Compound & Space group & Functional & Remark & ΔH_f [eV atom⁻¹] \\
\hline
Zr2Nb2FeCo & P4212 & DFT-PBEsol & - & -0.2 \\
LuTaO4 & #141 & vdW-DF-C09 & doubtful: it includes the strain energy of another functional's geometry & -3.3 \\
In4GaAs3Sb2 & #44 & DFT-PBEsol & - & 0.0 \\
B5NAs2Sb2 & #160 & DFT (LDA) & doubtful: it includes the strain energy of another functional's geometry & 0.4 \\